Within r²SCAN, for the best-conducting or the mean polarisation, Li$_4$Au$_2$InSn (space group #122) is found to have a lowest plasmon energy ħω_p (highest-conductivity or averaged polarization) of 2.70 eV.
Mg$_2$SiB$_2$ (space group #187) was studied in r²SCAN, for the best-conducting or the mean polarisation, where its lowest plasmon energy ħω_p (highest-conductivity or averaged polarization) equals 5.46 eV.
Sc2Hf5N8 (space group Immm) was studied in r²SCAN, for the best-conducting or the mean polarisation, where its lowest plasmon energy ħω_p (highest-conductivity or averaged polarization) equals 1.67 eV.
Ge5Te6Cl8 (space group P-3) was studied in r²SCAN+rVV10, for the best-conducting or the mean polarisation, where its lowest plasmon energy ħω_p (highest-conductivity or averaged polarization) equals 1.25 eV.
La$_4$BiTe$_3$ (space group #221) was studied in r²SCAN, for the best-conducting or the mean polarisation (remark: above a zero of ε1 at 1.43 eV that is too damped to count), where its lowest plasmon energy ħω_p (highest-conductivity or averaged polarization) equals 10.35 eV.
Sr$_2$La$_3$C$_{10}$ (space group #139) was studied in r²SCAN, for the best-conducting or the mean polarisation, where its lowest plasmon energy ħω_p (highest-conductivity or averaged polarization) equals 2.04 eV.
Within r²SCAN, for the best-conducting or the mean polarisation, CsGe$_2$I$_6$ (space group #225) (remark: above a zero of ε1 at 0.92 eV that is too damped to count) is found to have a lowest plasmon energy ħω_p (highest-conductivity or averaged polarization) of 12.96 eV.
Sc$_{20}$Zr$_7$N$_{26}$ (space group #166) was studied in r²SCAN, for the best-conducting or the mean polarisation, where its lowest plasmon energy ħω_p (highest-conductivity or averaged polarization) equals 1.97 eV.